Computed values

Calculations on p-type transport in MgAg2O4 (I4_1/a, #88) with r²SCAN + SOC (remark: The undoped crystal's own electrons and holes change the coefficient by 10 μV/K or more up to 10¹⁸ per cm³ at 900 K, and the second set's often at heavier doping and lower temperature too. Those values hang on the gap, and on giving electrons and holes the same relaxation time. r2SCAN usually makes a gap too narrow; The holes are so heavy that they may hop rather than move in bands, which the calculation assumes) yield a Seebeck coefficient at 600 K (doping 1e+18 per cm³) of 868 μV/K, a Seebeck coefficient at 600 K (doping 1e+19 per cm³) of 670 μV/K, a Seebeck coefficient at 600 K (doping 1e+20 per cm³) of 472 μV/K and a Seebeck coefficient at 600 K (doping 1e+21 per cm³) of 276 μV/K.
Calculations on the Ti 2p3/2 core level of Ba4HfTi3O12 (I4mm) with DFT-HSE06 yield a binding energy from the valence band top of 455.55 eV.
Calculations on Zn5TeSe4 (R3m, #160) with DFT-r2SCAN yield a highest phonon frequency of 244 cm-1, a highest longitudinal phonon frequency at gamma of 244 cm-1, a mean phonon frequency of 147 cm-1, a Debye temperature of the mean phonon frequency of 282 K, a widest phonon gap of 0 cm-1 and a zero point energy of 27.3 meV/atom.
Calculations on SnZnLi2Se4 (Pc, #7) with DFT-HSE06 yield an electronic permittivity of 5.19, a refractive index of 2.28, a birefringence of 0.055, a reflectance below the gap of 0.152 and an electronic polarisability of 27.7 Å³ per formula unit.